Simulation summary

hybrid DFT (HSE06) run on baddeleyite-type TaON, elements: electronegative finished: energy of the cheapest swap of the two most electronegative elements = 0.76 eV